one W interstitial in organosilicate glass (SiCOH) with one CH3 per Si, mean over cells' lowest sites; r²SCAN (remark: not checked against measurements; the glass is a bond-switching model); transition level ε(+1/+2) measured from the VBM 0.94 eV; transition level ε(0/+1) measured from the VBM 2.31 eV